{"compound": "clean anatase TiO2 (001) slab", "system": "etch step *TiF2 + HF(g) → *TiF2-F + H (on 1 F) (HF splitting its H-F bond; once the site has reacted with 2 HF), 1.28 nm² surface cell", "method": "r²SCAN+rVV10", "remark": "the surface is metastable, as it has a lower form", "zero-point energy correction to the pre-reaction adsorption energy [eV]": 0.07}
{"compound": "bare Ir(111) facet", "system": "reaction CoCp2 → Co(C5H5)* + C5H5* (dissociative adsorption), 1.02 nm² surface cell", "method": "r²SCAN+rVV10", "ΔZPE_ads before reaction [eV]": 0.04, "zero-point vibrational energy (ZPVE) correction to the reaction energy of the product relative to the separated reactants [eV]": 0.00}
{"compound": "SiO2(101) (α-cristobalite, 4.9 single silanols/nm²)", "system": "reaction O-InEt2* + H2O → O-InEt(OH)* + C2H6 (co-reactant's ligand exchange; following O-H* + InEt3 → O-InEt2* + C2H6; the grafted In is bonded to one O and one OH of the surface), 1.63 nm² supercell", "method": "r²SCAN+rVV10", "remark": "includes a rearrangement of the surface", "ZPE correction to E_ads (before reaction) [eV]": 0.09}
{"compound": "bare In0.5Ga0.5As(110)", "system": "etch step HBr(g) → Br (on 1 In) + H (on 1 As) (HBr splitting its H-Br bond, starting over In and As), 1.46 nm² cell", "method": "r²SCAN+rVV10", "remark": "the alloy is an ordered stand-in", "ZPE correction to E_ads (before reaction) [eV]": 0.03, "change in zero-point energy from the separated reactants to the product [eV]": 0.06}
{"compound": "clean InAs (110)", "system": "reaction In(CH3)3(g) → In(CH3)2* + CH3* (dissociative adsorption; In(CH3)2 goes to the As atom and CH3 to the In atom) at two bonded surface atoms (bare In and bare As), 1.57 nm² surface cell", "method": "r²SCAN+rVV10", "ΔZPE_ads before reaction [eV]": 0.04, "zero-point vibrational energy (ZPVE) correction to the reaction energy of the product relative to the separated reactants [eV]": 0.05}
{"compound": "bare bixbyite In2O3(111)", "system": "etch step *InCl + HCl(g) → *InCl-Cl + H (on 1 O) (HCl splitting its H-Cl bond; once the site has reacted with 1 HCl), 1.78 nm² cell", "method": "r²SCAN+rVV10", "ZPE correction to E_ads (before reaction) [eV]": 0.04}
{"compound": "clean β-Ga2O3(010) surface", "system": "etch step PF3(g) → F (on 2 Ga) + PF2 (on 1 Ga and 1 O), with the surface's Ga-O parted (PF3 breaking its P-F bond), 1.37 nm² surface cell", "method": "r²SCAN+rVV10", "remark": "the adsorbed state is a chemically bound adduct; the path starts from an adduct; the surface is metastable, as it has a lower form", "ZPE correction to E_ads (before reaction) [eV]": 0.06}
{"compound": "4H-polytype SiC(0001) with an OH on every top-layer Si", "system": "reaction O-H* + WF6 → O-WF5* + HF (first ligand exchange), 0.98 nm² surface cell", "method": "r²SCAN+rVV10", "remark": "on the hexagonally stacked one of this polytype's two terraces; that state lies past the path's highest saddle", "ΔZPE_ads before reaction [eV]": 0.03}